Simulation summary

Calculations on PtGeBi (space group P213) with r2SCAN yield an EFG tensor eigenvalue Vzz for Ge of 5.71 ×10²¹ V/m², an EFG asymmetry parameter η at the Ge site of 0.00, a magnitude of e²qQ/h at the Ge site of 27.1 MHz, a highest NQR transition frequency for Ge of 4.51 MHz, an EFG tensor eigenvalue Vzz for Bi of 4.47 ×10²¹ V/m² and an EFG asymmetry parameter η at the Bi site of 0.00. With r2SCAN+U, we obtain for MgMoF5 (space group C2/c) an EFG tensor eigenvalue Vzz for Mg of -2.36 ×10²¹ V/m², an EFG asymmetry parameter η at the Mg site of 0.33, a magnitude of e²qQ/h at the Mg site of 11.3 MHz, a highest NQR transition frequency for Mg of 3.33 MHz, an EFG tensor eigenvalue Vzz for Mo of 9.27 ×10²¹ V/m² and an EFG asymmetry parameter η at the Mo site of 0.49. With r2SCAN+rVV10, we obtain for UTl2O2Cl4 (space group C2/m) an EFG tensor eigenvalue Vzz for Tl of -3.00 ×10²¹ V/m², an EFG asymmetry parameter η at the Tl site of 0.34, an EFG tensor eigenvalue Vzz for U of 70.5 ×10²¹ V/m², an EFG asymmetry parameter η at the U site of 0.12, an EFG tensor eigenvalue Vzz for O of 0.56 ×10²¹ V/m² and an EFG asymmetry parameter η at the O site of 0.64. With r2SCAN, we obtain for Au4Pd3Ti2 (space group C2/m) an EFG tensor eigenvalue Vzz for Ti of -0.88 ×10²¹ V/m², an EFG asymmetry parameter η at the Ti site of 0.42, a magnitude of e²qQ/h at the Ti site of 5.27 MHz and a highest NQR transition frequency for Ti of 1.11 MHz.